Calculated properties

* Sn4AtI7 (Cm), with the lattice vectors of Pb4AtI7: r2SCAN hole mass (harmonic mean over directions) 1.232 m_e
* C2N2Te3 (Pnma): mBJ (remark: doubtful) hole mass (harmonic mean over directions) 1.011 m_e
* tetragonal perovskite lead titanium oxide, +1.5% [110]/[001] shear strain: r2SCAN+SOC hole mass (harmonic mean over directions) 0.543 m_e, energy relative to the unstrained cell 0.463 meV/atom, shear stress 0.743 GPa
* Na3Ba3As2Bi (P-62m), at 3 GPa: vdW-DF3-opt2 hole mass (harmonic mean over directions) 0.249 m_e
* AlGa5P2As4 (Pmm2), +5.4% [010]/[001] shear strain: SCAN hole mass (harmonic mean over directions) 0.180 m_e, energy relative to the unstrained cell 12.47 meV/atom, shear stress 3.363 GPa
* mercury magnesium sulfide (HgMg3S4) (R3m): WC hole mass (harmonic mean over directions) 0.418 m_e
* C6H4IN3 (Fdd2): TASK hole mass (harmonic mean over directions) 1.955 m_e
* strontium lead tin telluride (SrPb2SnTe4) (P4/mmm): HLE17 hole mass (harmonic mean over directions) 0.293 m_e
* scandium tin oxide (Sc2Sn2O7) (C2/m): PBEsol (remark: doubtful) hole mass (harmonic mean over directions) 2.358 m_e
* Pb5CdSeTe5 (P3m1), on the lattice of Pb5ZnSeTe5: PBEsol hole mass (harmonic mean over directions) 0.177 m_e
* Lu2OS2 (P2_1/c), under an applied pressure of 10 GPa: r2SCAN hole mass (harmonic mean over directions) 0.705 m_e
* CaBaP2Te3Se3 (P1): r2SCAN+D3(BJ) (remark: doubtful) hole mass (harmonic mean over directions) 0.638 m_e
* C10H15N3O8 (P1): r2SCAN+D3(BJ) (remark: doubtful) hole mass (harmonic mean over directions) 3.334 m_e
* B5AlN4P2 (R3), under biaxial strain of +1% in the (0001) plane: r2SCAN hole mass (harmonic mean over directions) 0.813 m_e, energy relative to the unstrained cell 3.519 meV/atom, mean in-plane stress, positive in tension 6.431 GPa
* ZrHfSi4C6 (Cm), under biaxial strain of +2% in the (001) plane: TASK hole mass (harmonic mean over directions) 0.930 m_e
* GaAlPSb (P-4m2): r2SCAN hole mass (harmonic mean over directions) 0.193 m_e, shear modulus (Hill average) 42.02 GPa, Young's modulus (Hill average) 104.7 GPa, elastic constant C11 132.7 GPa, elastic constant C12 23.58 GPa
* uranium bismuth oxide (UBi2O6) (P-3m1), under biaxial strain of +2% in the (0001) plane: r2SCAN (remark: doubtful: two programs disagree under PBEsol) hole mass (harmonic mean over directions) 1.636 m_e
* C4H5N3O5 (P-1), at 2 GPa: r2SCAN (remark: doubtful) hole mass (harmonic mean over directions) 2.951 m_e
* thorium rhodium phosphide (ThRhP) (F-43m): r2SCAN (remark: doubtful) hole mass (harmonic mean over directions) 0.255 m_e
* TiAsO4F (C2/m): r2SCAN (remark: doubtful) hole mass (harmonic mean over directions) 2.019 m_e
* C3I3N3 (R-3c), under an applied pressure of 4.5 GPa: r2SCAN+D3(BJ) (remark: doubtful) hole mass (harmonic mean over directions) 1.699 m_e
* hafnium titanium molybdenum oxide (HfTiMo2O10) (P-1), uniaxially strained by +1.6% along [001]: PBEsol (remark: doubtful) hole mass (harmonic mean over directions) 0.657 m_e
* C4H10Cl2N10Zn (C2/c), under an applied pressure of 4 GPa: HISS (remark: doubtful) hole mass (harmonic mean over directions) 6.027 m_e
* Föppl-structure dilithium peroxide, uniaxially strained by -0.75% along [1-100]: AM05 (remark: doubtful) hole mass (harmonic mean over directions) 2.890 m_e